{"compound": "bixbyite In2O3", "space_group": "Ia-3", "system": "Mg on In's site next to Mo on In's site, charge +1, spin 1/2, on the In site with 6 O at a mean 2.18 Å and the In site with 6 O at a mean 2.19 Å, about C1 symmetry, nucleus: In with 6 O at 2.10 to 2.39 Å, 3.39 Å from the atom with the most spin", "method": "r2SCAN on HSE06 geometries", "remark": "rough, as it's sensitive to the k-mesh; the isotropic part lacks core polarization", "isotropic ¹¹⁵In hyperfine coupling a [MHz]": 71.6, "axial ¹¹⁵In hyperfine coupling b (A∥ = a + 2b) [MHz]": 0.81}